Calculated properties

gallium phosphide (GaP), Cd(Ga) defect, most stable configuration of each charge state
functional: HSE06
remark: not checked against measurements
isotropic principal value of the elastic dipole (positive if it expands the crystal) (charge -1, Fermi level at the valence band top): 4.8 eV